Computed values

Crystal, System, Theory, Remark, Result
amorphous InGaZnO_x (In/Ga/Zn molar ratio 4/2/3), "O atom (bonded to 2 In and 2 Zn; 3.49 Å from the defect) at an O vacancy (charge 0; the missing O was bonded to 3 In and 1 Zn; nearest metals In at 1.8 Å, Zn at 1.8 Å, In at 2.5 Å, In at 3.1 Å and Zn at 3.6 Å)", r²SCAN, such values missed their lab check; a learned potential made the glass, quadrupole coupling C_Q of ¹⁷O -2.39 MHz; field-gradient asymmetry η 0.40
amorphous In-Ga-Zn oxide (In:Ga:Zn = 2:1:3), "O atom (bonded to 1 In, 2 Ga and 1 Zn; 2.77 Å from the defect) at an O vacancy holding one H (charge +1; as H on metal; the missing O was bonded to 2 In and 1 Zn; nearest metals Zn at 1.8 Å, In at 2.0 Å, In at 2.3 Å, In at 3.3 Å and Zn at 3.5 Å)", r²SCAN, such values missed their lab check; a learned potential made the glass, quadrupole coupling C_Q of ¹⁷O 4.16 MHz; field-gradient asymmetry η 0.47
amorphous In-Ga-Zn oxide (In:Ga:Zn = 1:4:1), "O atom (bonded to 2 In and 1 Zn; to 2 In and 1 Ga without the defect; 1.68 Å from the defect) at interstitial H (charge -1; as a hydroxyl; nearest metals Ga at 2.6 Å, In at 2.7 Å, In at 2.8 Å, In at 2.9 Å and Zn at 2.9 Å)", LAK on r²SCAN geometries, "such values missed their lab check; a learned potential made the glass; metals trap two of the electrons, and in HSE06 such forms are almost never as stable as charge +1; includes a lasting rearrangement of the glass", quadrupole coupling C_Q of ¹⁷O 2.95 MHz
amorphous In-Ga-Zn oxide (In:Ga:Zn = 3:1:2), "O atom (bonded to 3 In and 1 Zn; 3.46 Å from the defect) at an O vacancy holding one H (charge +1; as H on metal; the missing O was bonded to 4 In; nearest metals In at 2.0 Å, In at 2.3 Å, In at 2.4 Å, In at 2.4 Å and In at 3.4 Å)", HSE06 on r²SCAN geometries, such values missed their lab check; a learned potential made the glass; the structure isn't a minimum in HSE06; includes a lasting rearrangement of the glass, quadrupole coupling C_Q of ¹⁷O -1.44 MHz
amorphous gallium zinc oxide with an atomic Ga:Zn ratio of 5:1, "O atom (bonded to 1 Ga and 2 Zn; 2.85 Å from the defect) at an O vacancy holding one H (charge +1; as H on metal; the missing O was bonded to 3 Ga; nearest metals Ga at 1.8 Å, Ga at 2.0 Å, Ga at 2.0 Å, Zn at 3.2 Å and Ga at 3.4 Å)", r²SCAN, such values missed their lab check; a learned potential made the glass; includes a lasting rearrangement of the glass, quadrupole coupling C_Q of ¹⁷O 5.30 MHz; field-gradient asymmetry η 0.37
amorphous InGaZnO_x (In/Ga/Zn molar ratio 1/3/6), "O atom (bonded to 1 Ga and 2 Zn; to 1 In, 1 Ga and 2 Zn without the defect; 2.65 Å from the defect) at interstitial H (charge -1; as a hydroxyl; nearest metals Zn at 2.4 Å, Zn at 2.4 Å, Zn at 2.6 Å, Zn at 2.7 Å and In at 2.7 Å)", r²SCAN, "such values missed their lab check; a learned potential made the glass; it may ionize in a larger cell; metals trap two of the electrons, and in HSE06 such forms are almost never as stable as charge +1", quadrupole coupling C_Q of ¹⁷O 3.09 MHz; field-gradient asymmetry η 0.12
amorphous InGaZnO_x (In/Ga/Zn molar ratio 2/2/1), "O atom (bonded to 1 In and 2 Ga; 3.34 Å from the defect) at interstitial H (charge -1; as a hydroxyl; nearest metals Ga at 2.3 Å, Ga at 2.8 Å, In at 2.9 Å, Zn at 2.9 Å and In at 3.3 Å)", HSE06 on r²SCAN geometries, "such values missed their lab check; a learned potential made the glass; metals trap two of the electrons, and in HSE06 such forms are almost never as stable as charge +1; includes a lasting rearrangement of the glass", quadrupole coupling C_Q of ¹⁷O 5.19 MHz
amorphous InGaZnO_x (In/Ga/Zn molar ratio 1/1/4), "O atom (bonded to 4 Zn at 1.94 to 2.08 Å), defect-free, melt-quenched sample 4", HSE06 on r²SCAN geometries, "such values missed their lab check; a learned potential made the glass; the sign means little, as η is near 1", quadrupole coupling C_Q of ¹⁷O 3.47 MHz
InGaZnO4 in the amorphous phase, "O atom (bonded to 1 In, 1 Ga and 2 Zn; 3.08 Å from the defect) at an O vacancy holding one H (charge +1; as H on metal; the missing O was bonded to 1 Ga and 2 Zn; nearest metals Ga at 1.7 Å, Zn at 2.2 Å, Zn at 2.3 Å, Ga at 3.2 Å and Ga at 3.4 Å)", r²SCAN, such values missed their lab check; a learned potential made the glass, quadrupole coupling C_Q of ¹⁷O 3.80 MHz; field-gradient asymmetry η 0.48
amorphous In-Ga-Zn oxide (In:Ga:Zn = 2:1:2), "O atom (bonded to 1 Ga and 3 Zn; 2.84 Å from the defect) at an O vacancy (charge +2; the missing O was bonded to 2 In and 1 Zn; nearest metals In at 2.3 Å, In at 2.4 Å, Zn at 2.8 Å, In at 2.8 Å and In at 3.1 Å)", HSE06 on r²SCAN geometries, such values missed their lab check; a learned potential made the glass, quadrupole coupling C_Q of ¹⁷O -2.92 MHz
amorphous Ga2O3, "O atom (neighbours Ga at 1.87 Å (which has 4 O), Ga at 1.89 Å (4 O), Ga at 1.90 Å (5 O); 2.65 Å from the defect) at an O vacancy (charge 0; the missing O was bonded to 3 Ga; nearest metals Ga at 1.5 Å, Ga at 1.6 Å, Ga at 2.5 Å, Ga at 3.3 Å and Ga at 3.3 Å)", r²SCAN, such values missed their lab check; a learned potential made the glass, quadrupole coupling C_Q of ¹⁷O 6.12 MHz; field-gradient asymmetry η 0.71
amorphous Ga-Zn oxide (Ga:Zn = 1:2), "O atom (bonded to 1 Ga and 3 Zn at 1.87 to 2.05 Å), defect-free, quenched sample 1", LAK on r²SCAN geometries, such values missed their lab check; a learned potential made the glass, quadrupole coupling C_Q of ¹⁷O -2.89 MHz
amorphous InGaZnO_x (In/Ga/Zn molar ratio 2/1/1), "O atom (bonded to 2 In, 1 Ga and 1 Zn at 1.96 to 2.18 Å), defect-free, melt-quenched sample 6", LAK on r²SCAN geometries, such values missed their lab check; a learned potential made the glass, quadrupole coupling C_Q of ¹⁷O 1.55 MHz
amorphous In-Zn oxide (In:Zn = 1:2), "O atom (bonded to 4 Zn; 2.81 Å from the defect) at interstitial H (charge -1; as H on metal; nearest metals Zn at 1.6 Å, Zn at 1.8 Å, Zn at 2.3 Å, Zn at 3.1 Å and In at 3.3 Å)", r²SCAN, such values missed their lab check; a learned potential made the glass; usually not the lowest form at this charge; includes a lasting rearrangement of the glass, quadrupole coupling C_Q of ¹⁷O 1.88 MHz; field-gradient asymmetry η 0.56
amorphous indium zinc oxide with an atomic In:Zn ratio of 1:1, "O atom (bonded to 4 In; 2.98 Å from the defect) at an O vacancy (charge 0; the missing O was bonded to 2 In and 1 Zn; nearest metals In at 1.7 Å, Zn at 1.7 Å, In at 1.8 Å, Zn at 3.4 Å and Zn at 3.5 Å)", r²SCAN, such values missed their lab check; a learned potential made the glass, quadrupole coupling C_Q of ¹⁷O -0.50 MHz; field-gradient asymmetry η 0.37
amorphous In2O3, "O atom (bonded to 4 In; 3.79 Å from the defect) at an O vacancy (charge +2; the missing O was bonded to 3 In; nearest metals In at 2.5 Å, In at 2.7 Å, In at 2.8 Å, In at 2.9 Å and In at 3.6 Å)", r²SCAN, such values missed their lab check; a learned potential made the glass, quadrupole coupling C_Q of ¹⁷O -2.52 MHz; field-gradient asymmetry η 0.51
amorphous indium gallium oxide with an atomic In:Ga ratio of 1:5, "O atom (bonded to 2 In and 2 Ga; 3.97 Å from the defect) at interstitial H (charge -1; as H on metal; nearest metals Ga at 1.7 Å, In at 2.3 Å, Ga at 2.5 Å, In at 2.8 Å and In at 3.1 Å)", LAK on r²SCAN geometries, such values missed their lab check; a learned potential made the glass; usually not the lowest form at this charge, quadrupole coupling C_Q of ¹⁷O -2.83 MHz
amorphous In-Ga-Zn oxide (In:Ga:Zn = 1:1:2), "O atom (bonded to 1 In, 1 Ga and 2 Zn; 2.65 Å from the defect) at an O vacancy (charge 0; the missing O was bonded to 1 In, 1 Ga and 1 Zn; nearest metals Ga at 1.4 Å, In at 1.8 Å, Zn at 2.4 Å, Zn at 3.2 Å and Zn at 3.3 Å)", r²SCAN, such values missed their lab check; a learned potential made the glass, quadrupole coupling C_Q of ¹⁷O -3.36 MHz; field-gradient asymmetry η 0.53
amorphous indium gallium oxide with an atomic In:Ga ratio of 1:2, "O atom (bonded to 1 In and 2 Ga at 1.86 to 2.09 Å), defect-free, melt-quenched sample 2", r²SCAN, such values missed their lab check; a learned potential made the glass, quadrupole coupling C_Q of ¹⁷O 5.86 MHz; field-gradient asymmetry η 0.33
amorphous InGaZnO_x (In/Ga/Zn molar ratio 1/2/1), "O atom (bonded to 2 In and 1 Ga; 3.60 Å from the defect) at interstitial H (charge -1; as a hydroxyl; nearest metals In at 2.6 Å, Ga at 2.6 Å, In at 2.6 Å, Ga at 2.9 Å and Ga at 3.3 Å)", LAK on r²SCAN geometries, "such values missed their lab check; a learned potential made the glass; metals trap two of the electrons, and in HSE06 such forms are almost never as stable as charge +1; includes a lasting rearrangement of the glass", quadrupole coupling C_Q of ¹⁷O 5.20 MHz
amorphous indium zinc oxide with an atomic In:Zn ratio of 1:3, "O atom (bonded to 2 In and 2 Zn; 3.41 Å from the defect) at an O vacancy (charge +2; the missing O was bonded to 3 In and 1 Zn; nearest metals In at 2.0 Å, In at 2.2 Å, In at 2.6 Å, Zn at 2.8 Å and Zn at 2.9 Å)", HSE06 on r²SCAN geometries, such values missed their lab check; a learned potential made the glass; includes a lasting rearrangement of the glass, quadrupole coupling C_Q of ¹⁷O 3.65 MHz
amorphous InGaZnO_x (In/Ga/Zn molar ratio 5/1/3), "O atom (bonded to 2 In and 1 Ga at 1.82 to 2.18 Å), defect-free, melt-quenched sample 3", HSE06 on r²SCAN geometries, such values missed their lab check; a learned potential made the glass, quadrupole coupling C_Q of ¹⁷O 5.75 MHz
amorphous InGaZnO_x (In/Ga/Zn molar ratio 3/2/1), "O atom (bonded to 2 In and 1 Ga; 3.62 Å from the defect) at interstitial H (charge +1; as a hydroxyl; nearest metals In at 2.5 Å, In at 2.7 Å, In at 2.7 Å, In at 2.9 Å and Ga at 2.9 Å)", HSE06 on r²SCAN geometries, such values missed their lab check; a learned potential made the glass, quadrupole coupling C_Q of ¹⁷O 3.50 MHz
amorphous InGaZnO_x (In/Ga/Zn molar ratio 3/1/1), "O atom (bonded to 4 In; 3.75 Å from the defect) at an O vacancy holding one H (charge -1; as H on metal; the missing O was bonded to 3 In; nearest metals In at 1.8 Å, In at 2.0 Å, In at 2.5 Å, Zn at 2.6 Å and In at 3.6 Å)", HSE06 on r²SCAN geometries, "such values missed their lab check; a learned potential made the glass; metals trap two of the electrons, and in HSE06 such forms are almost never as stable as charge +1", quadrupole coupling C_Q of ¹⁷O -1.37 MHz